- Mg2ZrTiNi4Bi4 [I-4]: GGA-PBEsol enthalpy of formation -0.36 eV per atom
- NbSnS4 [C2/m]: r²SCAN+D3(BJ) enthalpy of formation -0.84 eV per atom